| formula | space group | case | theory | result | experimental value |
|---|---|---|---|---|---|
| Al$_{2}$GaN$_{3}$ | P3m1, trigonal | neutral V$_\text{N}$ center (next to 1 Al and 3 Ga), 24-atom cell | PBEsol | mean outward relaxation of the nearest neighbours around the defect -0.068 Å; max. displacement of host atoms 0.080 Å | - |
| diamond cubic Si(111) slab | Fd$\bar{3}$m, cubic | 9.5 Å film, hydrogen-capped | HSEsol | computed bandgap 1.73 eV | bulk Si (diamond structure, Fd-3m): band gap = 1.11 eV |
| InScLi$_{2}$O$_{4}$ | I$\bar{4}$m2, tetragonal | - | r2SCAN | lowest zone-center optical phonon frequency (negative if imaginary) 133.6 cm^-1 | - |
| Sn$_{9}$Si$_{3}$O$_{16}$ | C222, orthorhombic | - | r2SCAN | unit-cell parameter a 11.73 Å; lattice constant b 11.98 Å; length of lattice vector c 5.727 Å | - |